First-principles data

monoclinic Au$_{2}$PTe$_{3}$I$_{2}$ [Pm] was studied in PBE, where its mean distance from Te to its 3 nearest neighbours equals 2.724 Å and its mean distance from P to its 3 nearest neighbours equals 2.494 Å.
Within PBE+D3(BJ), monoclinic Sn$_{2}$TeSe$_{3}$ [C2/m] is found to have a mean distance from Te to its 3 nearest neighbours of 2.942 Å.
Within rev-vdW-DF2, SnGeSb4Te2S6 [Cm] is found to have a mean distance from Te to its 3 nearest neighbours of 2.921 Å and a mean distance from S to its 3 nearest neighbours of 2.744 Å.
Within PBE+D3(BJ), monoclinic Bi$_{4}$Sb$_{4}$Te$_{5}$Se$_{7}$ [P2/m] is found to have a mean distance from Te to its 3 nearest neighbours of 3.020 Å and a mean distance from Se to its 3 nearest neighbours of 2.942 Å.
Within rev-vdW-DF2, monoclinic ScGeSbTeSe$_{3}$ [Pm] is found to have a mean distance from Te to its 3 nearest neighbours of 2.874 Å and a mean distance from Se to its 3 nearest neighbours of 2.728 Å.
Within PBEsol, Cr5Te5S3 [Cm] is found to have a mean distance from Te to its 3 nearest neighbours of 2.700 Å and a mean distance from S to its 3 nearest neighbours of 2.341 Å.